First-principles data

TiMoTaSe6 in P3m1 by LDA -> electronic density of states near the Fermi level (within about 0.2 eV) 0.458 states/eV per atom